Within r2SCAN+rVV10, MnRb₂Se₂ (Ibam, orthorhombic) (remark: not the ground state) is found to have a largest single-site spin moment (m_max) of 4.429 μB.
Within DFT (r2SCAN), a neutral La monovacancy (14-fold site) in Ir₄La₃P₄ (Immm, orthorhombic) (33-atom supercell, referenced to the pure elements) is found to have a defect formation energy of 4.73 eV.
Within hybrid DFT (HSE06), the (001) surface plane of Ni₃Rh₂ (Immm, orthorhombic) (t_film = 19.2 Å) is found to have a net magnetization of 1.04 Bohr magnetons per atom.
Within OFR2, Al₄Co₂Ir (Cmmm, orthorhombic) is found to have a ΔEf of -0.63 eV per atom.